Calculated properties

Au4In3Sn (space group I4/mmm) | DFT (r2SCAN) | imaginary part of the dielectric constant due to interband transitions at 3 eV: 4.6 | imaginary part of the dielectric constant due to interband transitions at 5 eV: 3.4
trigonal HgGaSeCl (space group P3m1) | r²SCAN+rVV10 | Se 4p-band center vs. VBM (occupied states): -3.66 eV | Cl 3p orbital occupancy per atom: 5.4 | Cl 3p-band center vs. VBM (occupied states): -3.22 eV
Ce3O4Br (space group Cmcm) | r²SCAN+U | Br 4p orbital occupancy per atom: 5.4 | Br 4p-band center vs. VBM (occupied states): -4.84 eV
monoclinic TlCuMnCl6 (space group C2) | r²SCAN+U+rVV10 | electric field gradient (EFG) V_zz at manganese nuclei: -1.60 ×10²¹ V/m² | η_Q(Mn): 0.23 | modulus of the manganese nuclear quadrupole coupling e²Qq/h: 12.8 MHz | frequency of the uppermost Mn NQR line: 3.79 MHz
triclinic U3O8(OH)2 (space group P-1) | DFT (r2SCAN) | elastic constant C11: 107 GPa | elastic constant C12: 47.3 GPa | elastic constant C13: 43.6 GPa | elastic constant C22: 82.8 GPa | elastic constant C23: 47.1 GPa | elastic constant C33: 118 GPa
monoclinic MgZn2TeO6 (space group C2/c) | DFT (r2SCAN) | elastic constant C11: 187 GPa | elastic constant C12: 124 GPa | elastic constant C13: 76.0 GPa | elastic constant C22: 218 GPa | elastic constant C23: 78.2 GPa | elastic constant C33: 85.1 GPa
Rb3Cu2InF9 (space group C2/m) | r²SCAN+U | Rb 4p orbital occupancy per atom: 6.0 | occupied Rb 4p band center relative to the Fermi level: -10.55 eV | Cu 3d orbital occupancy per atom: 9.5 | occupied Cu 3d band center relative to the Fermi level: -2.67 eV | In 5s orbital occupancy per atom: 0.4 | occupied In 5s band center relative to the Fermi level: -8.30 eV
rhombohedral Cs3Er2Br9 (space group R-3c) | r²SCAN+rVV10 | Cs 5p orbital occupancy per atom: 6.0 | Cs 5p-band center vs. VBM (occupied states): -6.53 eV | Er 5d orbital occupancy per atom: 1.8 | Br 4p orbital occupancy per atom: 5.5 | Br 4p-band center vs. VBM (occupied states): -1.20 eV
monoclinic Ca3Fe2W2O12 (space group Pm) | r²SCAN+U shifted to the HSE06 gap | static index of refraction (electronic only): 2.21 | ion-clamped dielectric constant: 4.89 | 589 nm refractive index: 2.31 | optical birefringence (λ → ∞): 0.010 | birefringence value (Δn) at λ = 589 nm: 0.014 | ν_d: 15
orthorhombic ScCu6Al6 (space group Immm) | DFT (r2SCAN) | mean atomic volume: 14 A^3/atom
monoclinic Pd5B (space group P21/c) | DFT (r2SCAN) | bulk modulus K: 173 GPa
HfNi2Si3 (space group I4/mmm) | DFT (r2SCAN) | average interband dielectric loss factor ε″ over the 800–2500 nm band: 23
tetragonal ScPd2Ag (space group P4/mmm) | DFT (r2SCAN) | electric field gradient (EFG) V_zz at scandium nuclei: -0.31 ×10²¹ V/m² | η_Q(Sc): 0.00 | modulus of the scandium nuclear quadrupole coupling e²Qq/h: 1.63 MHz | frequency of the uppermost Sc NQR line: 0.348 MHz | electric field gradient (EFG) V_zz at palladium nuclei: -8.93 ×10²¹ V/m² | η_Q(Pd): 0.06
orthorhombic SrCaCuSe3 (space group Cmcm) | r²SCAN+rVV10 | reflectance at 450 nm: 16 % | reflectance at 550 nm: 11 % | reflectance at 633 nm: 6 % | reflectance at 650 nm: 6 %
orthorhombic Hf2TiN3 (space group Immm) | hybrid DFT (HSE06) | maximum magnitude of the atomic-sphere moment μ(Ti): 0.73 μB
monoclinic TlCoZrSe3 (space group P21/m) | DFT (r2SCAN) | site-averaged Co spin moment (incl. induced contributions): 1.84 μB